DFT results

amorphous InGaZnO4, H atom (nearest O at 0.974 and 2.12 Å; its O has Zn at 2.06 Å (which has 4 O), Zn at 2.08 Å (5 O), In at 2.23 Å (7 O)) at an O vacancy holding two H (charge +1; as one H on metal and a hydroxyl; the missing O was bonded to 1 In and 2 Ga; nearest metals Ga at 2.0 Å, Ga at 2.2 Å, In at 2.3 Å, Zn at 2.9 Å and Zn at 3.0 Å)
functional: LAK on r2SCAN geometries
remark: not checked against measurements; a learned potential made the glass; it may ionize in a larger cell; this form is never the stable one in HSE06
isotropic ¹H hyperfine coupling: -13.7 MHz
principal ¹H hyperfine value (smallest in size): 16.3 MHz
principal ¹H hyperfine value (middle in size): -27.1 MHz
principal ¹H hyperfine value (largest in size): -30.4 MHz

amorphous Ga-Zn-O with Ga:Zn = 1:1, H atom (neighbours Zn at 1.66 Å (which has 3 O), Zn at 1.68 Å (3 O); nearest O at 2.45 and 2.49 Å) at an O vacancy holding one H (charge 0; as H on metal; the missing O was bonded to 1 Ga and 3 Zn; nearest metals Zn at 2.0 Å, Zn at 2.0 Å, Ga at 2.0 Å, Zn at 2.1 Å and Zn at 3.6 Å)
functional: LAK on r2SCAN geometries
remark: not checked against measurements; a learned potential made the glass; this form is never the stable one in HSE06
isotropic ¹H hyperfine coupling: 2.6 MHz
principal ¹H hyperfine value (smallest in size): 1.5 MHz
principal ¹H hyperfine value (middle in size): 1.8 MHz
principal ¹H hyperfine value (largest in size): 4.5 MHz